DFT results

Within RPBE, cubic silicon carbide [F-43m, no. 216] (in uniaxial strain normal to (111), lateral lattice held) (remark: not checked against measurements) is found to have a theoretical strength in uniaxial strain, taken at the first true-stress peak of 42.5 GPa and a critical engineering strain ε_c at peak tensile stress of 15 %.

cubic platinum dialuminide [Fm-3m, no. 225] (fluorite-type structure, in uniaxial strain normal to (100), lateral lattice held) was studied in RPBE (remark: not checked against measurements; in r2SCAN an instability sets in before the peak), where its theoretical strength in uniaxial strain, taken at the first true-stress peak equals 26.7 GPa and its critical engineering strain ε_c at peak tensile stress equals 45 %.